## corundum-type gallium(III) oxide, Cr at an interstitial site
DFT-HSE06 results
remark: a lower state may be missing; less sure for a partly filled d or f shell; the host's gap may be too narrow; this method missed its lab check
(4+/3+) defect level above the top of the valence band: 0.50 eV
(4+/3+) defect level below the bottom of the conduction band: 4.14 eV
(3+/2+) defect level above the top of the valence band: 3.83 eV
(3+/2+) defect level below the bottom of the conduction band: 0.80 eV

## cubic BAs (space group F-43m), W on B's site
DFT-HSE06 results
remark: spin-orbit coupling matters here, and is left out; less sure for a partly filled d or f shell
(+/0) defect level above the top of the valence band: 0.57 eV
(+/0) defect level below the bottom of the conduction band: 1.26 eV
(0/−) defect level above the top of the valence band: 0.99 eV
(0/−) defect level below the bottom of the conduction band: 0.84 eV